Q: What does r²SCAN+D4 give for Ti4Sb7Se17 [P1]?
A: The density is 5.05 g/cm³, the energy above competing phases is 61 meV/atom and the states at Fermi level is 0.25 per eV per atom.